Simulation summary

Crystal & Space group & Theory & Formation energy from the elements [eV/atom] \\
\hline
NaTl$_2$F$_3$ & R3m & r2SCAN+rVV10 & -2.15 \\
GaAlP2 & R3m & r2SCAN meta-GGA & -0.63 \\
ThOsBe & P4/nmm & r2SCAN+rVV10 & -0.24 \\
sulvanite-type copper tantalum selenide & P-43m & HSE06 hybrid DFT & -0.67 \\